First-principles data

gas-phase reaction MoCl5 + Si(CH3)(OSiH3)3 → Mo(CH3)Cl4 + SiCl(OSiH3)3, second reactant: a molecular model of a methyl; surface modeled: a low-k organosilicate by ωB97X-D3(BJ) → reaction entropy at 298 K and 1 bar 30.9 J/(mol K), zero-point contribution to the reaction enthalpy -2.2 kJ/mol
the gas-phase oxidative addition Rh(acac)(CO) + HCl → RhH(acac)Cl(CO), acac: acetylacetonate by ωB97X-D3(BJ) → reaction entropy at 298 K and 1 bar -144.0 J/(mol K), zero-point contribution to the reaction enthalpy 8.8 kJ/mol
protolysis reaction Rh(CH₂CHCH₂)₃(g) + (CH₃)₃CNH₂(g) → Rh((CH₃)₃CNH)(CH₂CHCH₂)₂(g) + CH₃CHCH₂(g) by ωB97X-D3(BJ) → reaction entropy at 298 K and 1 bar 14.0 J/(mol K), zero-point contribution to the reaction enthalpy -6.0 kJ/mol
gas-phase abstraction SiH(N(CH3)2)3 + OH → Si(N(CH3)2)3 + H2O by ωB97X-D3(BJ) → reaction entropy at 298 K and 1 bar 34.6 J/(mol K), zero-point contribution to the reaction enthalpy 8.0 kJ/mol
gas-phase oxidative addition NbCp(CO)3 + HCl → NbHCpCl(CO)3 by ωB97X-D3(BJ) → reaction entropy at 298 K and 1 bar -147.5 J/(mol K), zero-point contribution to the reaction enthalpy 6.2 kJ/mol
protolysis reaction TaCl₅(g) + HN(CH₃)₂(g) → Ta(N(CH₃)₂)Cl₄(g) + HCl(g) by ωB97X-D3(BJ) → reaction entropy at 298 K and 1 bar -7.1 J/(mol K), zero-point contribution to the reaction enthalpy -12.5 kJ/mol
the gas-phase oxidative addition Rh(EtCp) + H2 → RhH2(EtCp) by ωB97X-D3(BJ) → reaction entropy at 298 K and 1 bar -135.4 J/(mol K), zero-point contribution to the reaction enthalpy 17.6 kJ/mol
gas-phase reaction Ru(TMM)(CO)₂ + CH₃OH → RuH(CH₃O)(TMM)(CO)₂, tmm: trimethylenemethane by ωB97X-D3(BJ) (remark: a species has a lower, rearranged form) → reaction entropy at 298 K and 1 bar -173.0 J/(mol K), zero-point contribution to the reaction enthalpy -3.1 kJ/mol
gas-phase reaction Al(CH3CH(CH3)O)(CH3)2 + SiF(OSiH3)3 → Al(CH3)2F + Si(OSiH3)3(OCH(CH3)2), second reactant: a molecular model of a fluoride; surface modeled: silica by ωB97X-D3(BJ) (remark: the pair has a much lower bound form, so the molecule may stay on the site instead) → reaction entropy at 298 K and 1 bar -9.0 J/(mol K), zero-point contribution to the reaction enthalpy 0.0 kJ/mol
MoO₂Br₂ + Al(C₂H₅)₃ → MoO₂(C₂H₅)Br + Al(C₂H₅)₂Br (gas-phase ligand exchange) by ωB97X-D3(BJ) → reaction entropy at 298 K and 1 bar 11.7 J/(mol K), zero-point contribution to the reaction enthalpy 1.9 kJ/mol
the gas-phase protolysis AlF3 + HCl → AlClF2 + HF by ωB97X-D3(BJ) → reaction entropy at 298 K and 1 bar 8.1 J/(mol K), zero-point contribution to the reaction enthalpy 4.0 kJ/mol
gas-phase reaction Hf(CH3O)(MeCp)2(CH3) + SiH3NHSiH3 → Hf(N(SiH3)2)(CH3O)(MeCp)2 + CH4, second reactant: a molecular model of an imide bridge; surface modeled: silicon nitride by ωB97X-D3(BJ) → reaction entropy at 298 K and 1 bar -72.0 J/(mol K), zero-point contribution to the reaction enthalpy 3.0 kJ/mol
gas-phase reaction Si(OCH3)3(CH2CH2CH3) + SiH(OSiH3)3 → Si(OCH3)2(CH2CH2CH3)(Si(OSiH3)3) + CH3OH, second reactant: a molecular model of a hydride; surface modeled: silica by ωB97X-D3(BJ) → reaction entropy at 298 K and 1 bar -12.1 J/(mol K), zero-point contribution to the reaction enthalpy 1.6 kJ/mol
gas-phase formation of SiHCl₂SiCl₃ and SiHCl₃ from SiH₂Cl₂ and Si₂Cl₆ by silylation by ωB97X-D3(BJ) → reaction entropy at 298 K and 1 bar 14.8 J/(mol K), zero-point contribution to the reaction enthalpy 0.7 kJ/mol
the gas-phase ligand exchange TiI4 + SiH2Cl2 → TiClI3 + SiH2ClI by ωB97X-D3(BJ) → reaction entropy at 298 K and 1 bar 24.3 J/(mol K), zero-point contribution to the reaction enthalpy -0.6 kJ/mol
SiCl(CH₃)₃ + Si₂H₆ → SiHCl(CH₃)₂ + CH₃SiH₂SiH₃ (gas-phase ligand exchange) by ωB97X-D3(BJ) → reaction entropy at 298 K and 1 bar 25.5 J/(mol K), zero-point contribution to the reaction enthalpy 2.4 kJ/mol